Relaxed structures from a DFT study of a free-standing (101) film of 8 cation layers cut from polar orthorhombic (Pca21) Hf0.5Zr0.5O2; polar axis c, Hf and Zr in alternate planes, with 1 × (O replaced by N on the positive face and H⁺ added on the negative face) per 37 Å² cell

They can include metastable forms, forms that only their symmetry keeps from distorting, and reference structures, such as a clean host or a free molecule. Many lattices were held, and may come from another functional. Learned potentials proposed many of the starting structures, and made any amorphous part.

A film (1 H, 8 Hf, 1 N, 31 O and 8 Zr atoms), relaxed in r2SCAN+rVV10:
49
Lattice="5.0387 0 0 0 7.3042 0 0 0 28" pbc="T T F"
O 4.676 2.786 7.022
O 2.165 2.021 7.245
O 2.412 5.746 7.3
Hf 1.396 0.191 7.56
Zr 1.009 4.074 7.626
O 4.994 5.978 7.603
Zr 3.707 2.226 8.692
O 2.68 0.204 9.112
O 0.288 0.962 9.065
O 2.462 3.894 9.077
Hf 3.656 5.606 9.097
N 4.972 3.931 9.436
Zr 1.322 0.319 10.812
O 2.734 2.058 10.826
O 4.653 6.492 10.821
O 2.3 5.609 10.9
Hf 1.37 3.696 10.952
O 0.34 2.02 11.696
Zr 3.696 5.72 12.543
O 0.368 4.625 12.628
O 2.314 0.181 12.66
O 2.739 3.726 12.746
Hf 3.662 1.834 12.763
O 4.698 0.106 13.488
Zr 1.342 3.838 14.372
O 2.304 1.825 14.543
O 4.659 2.748 14.466
O 2.708 5.617 14.454
Hf 1.338 7.244 14.615
O 0.336 5.514 15.333
Zr 3.69 1.967 16.159
O 0.356 0.847 16.292
O 2.327 3.725 16.252
Hf 3.662 5.341 16.405
O 2.719 7.238 16.381
O 4.692 3.621 17.168
Zr 1.343 0.023 18.01
O 2.654 1.854 18.061
O 4.625 6.276 18.118
O 2.299 5.335 18.184
Hf 1.28 3.513 18.376
O 0.304 1.69 18.994
Zr 3.708 5.443 19.789
Hf 3.585 1.596 19.855
O 0.325 4.436 19.893
O 2.325 7.298 19.873
O 2.853 3.445 20.117
O 4.527 7.172 20.925
H 0.457 7.169 20.978

A film (1 H, 8 Hf, 1 N, 31 O and 8 Zr atoms), relaxed in r2SCAN+rVV10:
49
Lattice="5.0387 0 0 0 7.3042 0 0 0 29.5" pbc="T T F"
O 4.694 2.792 6.99
O 2.183 2.028 7.216
O 2.43 5.754 7.266
Hf 1.414 0.197 7.529
Zr 1.027 4.08 7.593
O 5.012 5.984 7.572
Zr 3.725 2.233 8.661
O 0.305 0.968 9.034
O 2.481 3.903 9.044
O 2.696 0.209 9.083
Hf 3.675 5.613 9.065
N 4.991 3.937 9.404
Zr 1.339 0.325 10.783
O 2.753 2.068 10.794
O 4.672 6.496 10.789
Hf 1.388 3.7 10.919
O 2.319 5.612 10.873
O 0.358 2.022 11.66
Zr 3.714 5.725 12.511
O 2.339 0.192 12.629
O 0.379 4.618 12.588
Hf 3.685 1.836 12.735
O 2.757 3.729 12.727
O 4.73 0.104 13.448
Zr 1.352 3.835 14.335
O 4.69 2.714 14.432
O 2.725 5.648 14.425
O 2.323 1.821 14.526
Hf 1.353 7.253 14.589
O 0.341 5.509 15.265
Zr 3.694 1.97 16.148
O 2.347 3.76 16.19
O 0.389 0.811 16.296
Hf 3.7 5.35 16.351
O 2.783 7.263 16.393
O 4.694 3.594 17.057
Zr 1.414 0.111 18.013
O 2.639 1.971 18.045
O 2.244 5.369 18.118
O 4.76 6.113 18.14
Hf 1.226 3.486 18.325
O 0.327 1.582 18.963
Zr 3.55 5.438 19.649
O 4.921 3.947 19.838
O 2.809 0.066 19.851
Hf 3.713 2.053 19.998
O 2.463 3.692 20.061
O 4.137 1.663 21.866
H 4.738 2.035 22.51

A film (1 H, 8 Hf, 1 N, 31 O and 8 Zr atoms), relaxed in r2SCAN+rVV10:
49
Lattice="5.0387 0 0 0 7.3042 0 0 0 29.6" pbc="T T F"
O 4.711 2.773 7.012
O 2.199 2.011 7.237
O 2.444 5.737 7.287
Hf 1.429 0.181 7.55
Zr 1.042 4.063 7.615
O 5.027 5.968 7.595
Zr 3.741 2.215 8.683
O 2.712 0.193 9.103
O 0.321 0.952 9.056
O 2.496 3.885 9.066
Hf 3.689 5.596 9.086
N 5.005 3.921 9.425
Zr 1.353 0.309 10.804
O 2.767 2.048 10.816
O 4.684 6.483 10.812
Hf 1.402 3.684 10.939
O 2.331 5.598 10.891
O 0.372 2.008 11.688
Zr 3.726 5.708 12.531
O 0.394 4.606 12.608
O 2.347 0.173 12.651
O 2.771 3.716 12.737
Hf 3.695 1.824 12.759
O 4.732 0.095 13.479
Zr 1.367 3.821 14.352
O 2.733 5.615 14.438
O 2.331 1.813 14.535
O 4.689 2.729 14.47
Hf 1.368 7.238 14.605
O 0.358 5.494 15.293
Zr 3.7 1.953 16.176
O 2.345 3.724 16.229
O 0.407 0.831 16.314
Hf 3.703 5.335 16.368
O 2.775 7.24 16.367
O 4.678 3.596 17.173
Zr 1.419 0.071 18.005
O 2.66 1.872 18.052
O 2.271 5.364 18.121
O 4.723 6.21 18.073
Hf 1.298 3.485 18.347
O 0.377 1.606 19.053
Zr 3.671 5.375 19.647
O 0.244 4.314 19.893
O 2.804 7.278 19.928
Hf 3.702 1.799 20.024
O 2.725 3.569 19.989
O 4.255 1.646 21.879
H 4.792 1.99 22.588

A film (1 H, 8 Hf, 1 N, 31 O and 8 Zr atoms), relaxed in r2SCAN+rVV10:
49
Lattice="5.0387 0 0 0 7.3042 0 0 0 28.6" pbc="T T F"
O 2.072 5.829 7.01
O 2.123 2.117 7.707
O 4.515 3.369 7.847
Zr 1.27 4.154 7.812
Hf 1.451 0.178 8.051
O 0.215 5.912 8.658
Zr 3.631 2.252 9.331
N 2.727 0.111 9.537
O 0.299 1.169 9.579
O 2.287 4.068 9.572
Hf 3.752 5.616 9.916
O 4.693 3.866 10.55
Zr 1.388 0.341 11.279
O 2.726 2.091 11.338
O 4.693 6.544 11.5
Hf 1.349 3.706 11.61
O 2.328 5.591 11.584
O 0.385 1.978 12.338
O 2.323 0.199 13.219
Zr 3.702 5.716 13.211
O 0.382 4.628 13.285
Hf 3.693 1.816 13.364
O 2.729 3.681 13.361
O 4.666 0.101 14.172
Zr 1.35 3.806 15.006
O 4.661 2.731 15.074
O 2.709 5.597 15.067
O 2.315 1.801 15.162
Hf 1.348 7.238 15.215
O 0.352 5.498 15.96
Zr 3.704 1.936 16.771
O 0.38 0.834 16.909
O 2.349 3.704 16.87
Hf 3.682 5.321 17.026
O 2.735 7.215 16.99
O 4.713 3.596 17.779
Zr 1.361 0.001 18.62
O 2.674 1.829 18.673
O 4.64 6.257 18.734
O 2.315 5.313 18.8
Hf 1.297 3.489 18.992
O 0.324 1.668 19.611
Zr 3.723 5.422 20.405
Hf 3.603 1.573 20.469
O 0.34 4.415 20.505
O 2.343 7.276 20.487
O 2.87 3.422 20.73
O 4.544 7.15 21.539
H 0.474 7.147 21.59

A film (1 H, 8 Hf, 1 N, 31 O and 8 Zr atoms), relaxed in r2SCAN+rVV10:
49
Lattice="5.0387 0 0 0 7.3042 0 0 0 27.9" pbc="T T F"
O 4.551 2.988 7.008
O 2.098 2.059 7.129
O 2.423 5.667 7.092
Hf 1.434 0.158 7.472
Zr 1.076 4.038 7.501
O 0.024 5.928 7.637
Zr 3.636 2.166 8.635
O 0.279 1.037 8.947
N 2.688 0.179 8.999
O 2.448 3.903 9.024
Hf 3.623 5.641 8.997
O 4.993 3.9 9.43
Zr 1.357 0.314 10.669
O 2.779 2.095 10.748
O 4.724 6.422 10.705
Hf 1.411 3.693 10.928
O 2.346 5.58 10.862
O 0.363 2.024 11.597
Zr 3.734 5.733 12.455
O 2.354 0.192 12.557
O 0.386 4.602 12.568
Hf 3.702 1.829 12.686
O 2.755 3.713 12.681
O 4.739 0.101 13.397
Zr 1.375 3.831 14.312
O 4.697 2.734 14.389
O 2.748 5.615 14.37
O 2.345 1.815 14.472
Hf 1.383 7.241 14.522
O 0.379 5.513 15.257
Zr 3.732 1.955 16.084
O 0.398 0.837 16.208
O 2.372 3.72 16.177
Hf 3.704 5.338 16.324
O 2.761 7.231 16.3
O 4.738 3.614 17.084
Zr 1.385 0.014 17.926
O 2.695 1.846 17.981
O 4.667 6.268 18.038
O 2.341 5.328 18.104
Hf 1.322 3.506 18.297
O 0.344 1.682 18.91
Zr 3.751 5.436 19.708
Hf 3.627 1.588 19.775
O 0.367 4.429 19.812
O 2.367 7.29 19.792
O 2.896 3.437 20.038
O 4.57 7.165 20.841
H 0.501 7.162 20.892
